Mercury at the gallium position (HgGa) in tetragonal Ga₂Te₅ (digallium pentatelluride) (I4/m) (1 in 16) was studied in PBEsol, where its ΔE_sub equals 1.10 eV.

Within LAK, W substituting for Hf (next to 2 C and 1 N) in Hf4CN (Cmmm) (1 in 16) (remark: doubtful: it includes the strain energy of another functional's geometry) is found to have a ΔE_sub of 1.21 eV.

Within PBEsol, Sn substituting for Ge (site 1 of 3) in Ca2Ir3NiGe4 (C222) (1 in 12) is found to have a ΔE_sub of 0.57 eV.

Titanium at the niobium position (TiNb) (site 1 of 6) in orthorhombic AsNb₄P₃ (Pmm2) (1 in 16) was studied in BEEF-vdW, where its ΔE_sub equals -0.04 eV.

Barium at the yttrium position (BaY) in A-type yttrium(III) oxide (1 in 18) was studied in PET-OMat-S (machine-learned potential), where its ΔE_sub equals 4.27 eV.

Within PBEsol, Cu substituting for Ag in AuAg2Sn (P4/mmm) (1 in 16) is found to have a ΔE_sub of 0.28 eV.

Sn substituting for As in GaAs (P42/mnm) (1 in 16) was studied in PBEsol+D3(BJ) (remark: doubtful: it includes the strain energy of another functional's geometry), where its ΔE_sub equals 1.39 eV.

Palladium at the gold position (PdAu) in tetragonal AuCu₂Zn (I4/mmm) (1 in 8) was studied in r2SCAN+D3(BJ)-ATM, where its ΔE_sub equals -0.43 eV.

Within OFR2, tungsten at the hafnium position (WHf) in rhombohedral HfPd₄Sc₃ (R3̄m) (1 in 4) (remark: doubtful: it includes the strain energy of another functional's geometry) is found to have a ΔE_sub of 2.88 eV.

Within r2SCAN, indium at the tin position (InSn) in trigonal LaPtSn (P31m) (1 in 9) is found to have a ΔE_sub of -0.10 eV.

Within r2SCAN, Er substituting for Cd in CdSe (Fm-3m) (1 in 16) (remark: doubtful: it includes the strain energy of another functional's geometry) is found to have a ΔE_sub of -3.44 eV.

Pt substituting for Nb in A15 Nb3Si (Pm-3n) (1 in 24) was studied in HSE06, where its ΔE_sub equals -1.66 eV.